DFT results

At the r²SCAN50 level, Sr2AuO2Br in R-3m shows a calculated minimum direct energy gap of 6.771 eV.